DFT results

## alpha-gallium nitride, Sc-vacancy pair (ScGa–VGa), charge -1, spin 1, about Cs symmetry, nucleus: Ga with 4 N at 1.92 to 1.96 Å, 1.92 Å from the atom with the most spin, mean of 2 alike
HSE results
remark: the isotropic part lacks core polarization
principal ⁶⁹Ga hyperfine value (smallest in size): -50.3 MHz
principal ⁶⁹Ga hyperfine value (middle in size): -51.4 MHz
principal ⁶⁹Ga hyperfine value (largest in size): -51.7 MHz